crystal; symmetry; method; K0 [GPa]
tetragonal strontium iridium beryllium boride (SrIr₂BeB); I4mm; r2SCAN; 97
hexagonal tantalum gallium carbide (Ta₄GaC₃); P6₃/mmc; r2SCAN; 254
trigonal intermetallic RbNi₆In₄; P3̄m1; r2SCAN+rVV10; 48
monoclinic Ti₂GeSi₃; C2; r2SCAN; 141
ScZr3C3Br2; P2/c; r2SCAN; 56
tetragonal calcium gallium telluride (CaGa₂Te₄); I4̄; r2SCAN; 20
hexagonal intermetallic Tc₃NiPd₂; P6₃/mmc; r2SCAN; 252
trigonal BaSiTeO₆; P312; r2SCAN+rVV10; 120
rhombohedral Ni₂SeS; R3m; r2SCAN; 73
Cs4Li3TaAs4; I-42m; r2SCAN+rVV10; 25
tetragonal calcium thorium telluride (CaThTe₂); P4/mmm; r2SCAN+rVV10; 65
AlMo3Si2ON8H3; Cm; r2SCAN+rVV10; 144
orthorhombic CsNb₄Si₄Sb₄; Cmmm; r2SCAN+rVV10; 49
Sc6HfB8N2Cl; R3m; r2SCAN; 173
ScInSe2; R-3m; r2SCAN+rVV10; 31
tetragonal intermetallic WRu₂Ir; P4/mmm; r2SCAN; 352